Simulation summary

Within r2SCAN, Ti₂AlN [P6₃/mmc, no. 194] (MAX-phase structure, in shear on (10-10) along [-12-10], other stresses relaxed) is found to have a minimum Al–Al distance at maximum stress among atoms that are neighbors in the unstrained crystal of 2.8 angstrom, a longest Al–Al bond length at peak stress (bonds as defined in the unstrained crystal) of 3.40 angstrom, a minimum Ti–N distance at maximum stress among atoms that are neighbors in the unstrained crystal of 1.97 angstrom, a max. Ti-N interatomic distance at max. stress (zero-strain neighbor list) of 2.24 angstrom, a minimum Ti–Al distance at maximum stress among atoms that are neighbors in the unstrained crystal of 2.81 angstrom and a max. Ti-Al interatomic distance at max. stress (zero-strain neighbor list) of 2.90 angstrom. HfO₂:Al,P (3.12 and 3.12 cat%, respectively) in the monoclinic P21/c phase (stress-free, one quasi-random Hf30AlPO64 cell) was studied in r²SCAN+rVV10, where its mean Born effective charge on Al atoms equals 3.45 e, its mean Born effective charge on Hf atoms equals 5.12 e, its mean Born effective charge on P atoms equals 4.15 e and its mean Born effective charge on O atoms equals -2.52 e. Within RPBE on rescaled rev-vdW-DF2 geometries, the Si-terminated ZrSi₂(021) surface with one Si atom at 5.6 Å depth replaced by As (axes c < a < b) (remark: the same calculation in rev-vdW-DF2 missed its lab check on pure metals) is found to have a substitutional incorporation energy (As source: gaseous AsH₃ minus 3/2 H₂, Si sink: crystalline Si) of -0.21 eV. Within PBEsol on r²SCAN geometries, an extra Ru atom in amorphous Y2Si2O7 (mean over cells' lowest sites) (remark: not checked against measurements; a learned potential made the glass) is found to have a trap level Et − Ev (+3/+2) of 1.39 eV and a trap level Et − Ev (+2/+1) of 2.27 eV. the reaction Ru(chd)(CO)3* → Ru(CO)3* + chd* on Al-terminated RuAl(100) precovered with 1.2 chd per nm² (1.61 nm² cell, chd: 1,3-cyclohexadiene) was studied in r²SCAN+rVV10//rev-vdW-DF2 (remark: the same calculation in rev-vdW-DF2 missed its lab check on clean surfaces' barriers; a lower path may have been missed; any barrier to entering the layer is left out; DFT didn't follow the whole path), where its transition-state level on the energy profile, with the gas-phase reactant as zero equals -0.62 eV. Si₂Cl₆ on Si-terminated NbSi₂(10-12) with 3.9 preadsorbed Si atoms per nm² (1.53 nm² cell) was studied in optB88-vdW//rev-vdW-DF2 (remark: the same calculation in rev-vdW-DF2 missed its lab check on clean surfaces; the search may have missed a lower arrangement of the layer), where its surface binding energy of the adsorbate, Eb (negative if bound) equals -0.75 eV and its change in adsorption energy relative to the clean surface (positive = weaker binding) equals -0.08 eV. Within HSE06-D3(BJ)//r²SCAN+rVV10 with a ωB97M-V cluster correction, the reaction Sn-O-H* + Zr(NMe2)4 → Sn-O-Zr(NMe2)3* + HNMe2 (next cycle's ligand exchange; following O-H* + SnCl4 → O-SnCl3* + HCl and then O-SnCl3* + H2O → O-SnCl2(OH)* + HCl and then O-SnCl2(OH)* + H2O → O-SnCl(OH)2* + HCl and then O-SnCl(OH)2* + H2O → O-Sn(OH)3* + HCl; the grafted Sn is bonded to one O and one OH of the surface) on (101)-oriented alpha-cristobalite SiO₂ with a silanol number of 4.9 OH/nm2 (all single silanols) (1.63 nm² cell) (remark: not checked against measurements; the starting surface has a lower form) is found to have a binding energy of the reactant to the surface (negative if bound) of -2.74 eV, a reaction energy from separated reactants to separated products of -2.00 eV, a net energy change for adsorption plus surface reaction, starting from separated reactants and excluding product desorption of -3.28 eV and an E_des of the gas-phase product of 1.28 eV. The ligand transfer F* + SiHCl(CH3)2 → Cl* + SiHF(CH3)2, which hands Cl to a top Ga atom (originally bonded to 3 N and 3 F) on GaN(0001) with F at three quarters of a monolayer relative to the top Ga layer (1.40 nm² cell) was studied in RPBE//r²SCAN+rVV10 (remark: not checked against measurements; other bonds change too; the polar slab has an unscreened field), where its reaction energy from the separated reactants to the separated products equals -0.37 eV and its desorption energy of the volatile product equals 0.04 eV. Within HSE06, As replacing Ga near the interface between a HfO₂ overlayer and GaAs(110) (7.1 Å into the GaAs from interface 2, the lower (110) face of GaAs against HfO2, at a site bonded to 4 As) (remark: one site in one model; this method missed its lab check) is found to have an ET,vert(+2→+1) − EV(GaAs) of 0.59 eV, a Franck-Condon relaxation energy in charge state +1 after the vertical transition from +2 of 0.21 eV, an ET,vert(+1→+2) − EV(GaAs) of 0.19 eV, a Franck-Condon relaxation energy in charge state +2 after the vertical transition from +1 of 0.19 eV and a configuration-coordinate difference ΔQ between the +2 and +1 charge states of 2.1 amu^½ Å. An O atom (bonded to 4 Zn; 3.96 Å from the defect) at an O vacancy (charge 0; the missing O was bonded to 2 Ga and 1 Zn; nearest metals Ga at 1.3 Å, Ga at 1.5 Å, Zn at 2.6 Å, Zn at 3.1 Å and Zn at 3.1 Å) in amorphous Ga-Zn-O with Ga:Zn = 1:5 was studied in r2SCAN (remark: such values missed their lab check; a learned potential made the glass), where its ¹⁷O quadrupole coupling constant (C_Q) equals 1.25 MHz and its EFG tensor asymmetry equals 0.68. Si(CH₃)₃(N(CH₃)₂) + GeH₄ → SiH(CH₃)₂(N(CH₃)₂) + GeH₃CH₃ (gas phase, ligand exchange) was studied in ωB97X-D3(BJ), where its length of the first reactant's silicon–carbon bond undergoing reaction equals 1.87 angstrom, its Mayer bond index for the Si-C bond that reacts in the first reactant equals 1.13, its Si partial charge in the first reactant (Hirshfeld scheme) equals 0.41 e, its R_Ge–H (reacting bond in reactant 2) equals 1.53 angstrom, its MBO of the reacting Ge–H bond in reactant 2 equals 0.96 and its Hirshfeld charge of the germanium atom in the second reactant equals 0.24 e. An O atom (bonded to 2 Ga and 1 Zn at 1.84 to 2.33 Å) in amorphous In-Ga-Zn-O (In:Ga:Zn = 1:2:1) (defect-free, quenched sample 7) was studied in HSE06 on r²SCAN geometries (remark: such values missed their lab check; a learned potential made the glass), where its ¹⁷O quadrupole coupling constant (C_Q) equals 5.23 MHz. Within r²SCAN+rVV10, Ni_5 on clean rutile TiO₂(110) (unreacted with the surface) (remark: this method missed its lab check; depends on the slab's thickness) is found to have a heaped or upright minus flat-lying energy difference of -0.28 eV. An O atom (neighbours Ga at 1.85 Å (which has 4 O), In at 2.07 Å (6 O), In at 2.14 Å (6 O)) in amorphous In-Ga-Zn-O (In:Ga:Zn = 3:1:1) (defect-free, quenched sample 5, 1 eV broadening, energy scale calibrated to ZnO's measured peak) was studied in LAK with a full core hole on r²SCAN geometries (remark: such values missed their lab check; a learned potential made the glass), where its photon energy at which the O K-edge absorption cross section first reaches 0.25 Mb equals 531.96 eV, its O K-edge XAS intensity-weighted average energy (IWAE, 528–548 eV) equals 538.32 eV, its X-ray absorption peak energy Ep (O K edge, 1st of 2 peaks) equals 534.7 eV and its O K-edge XAS peak position (peak 2 of 2) equals 538.5 eV. An O atom (bonded to 3 In and 1 Zn at 2.12 to 2.30 Å) in amorphous In-Zn-O with In:Zn = 2:1 (defect-free, quenched sample 6) was studied in r2SCAN (remark: such values missed their lab check; a learned potential made the glass), where its ¹⁷O quadrupole coupling constant (C_Q) equals 2.12 MHz and its EFG tensor asymmetry equals 0.38. Interstitial Ni in Cu2O [Pn-3m] (in the lowest form on its migration path) was studied in HSE06 (remark: a rival form or path lies close; not checked against measurements), where its lowest principal elastic dipole moment at charge 0 (positive sign: defect expands the lattice) equals 1.2 eV, its second-largest principal component of the elastic dipole tensor for charge state 0 (positive if the defect expands the lattice) equals 3.9 eV and its highest principal component of the elastic dipole tensor, P_max (charge state 0, positive for expansion of the host) equals 7.4 eV.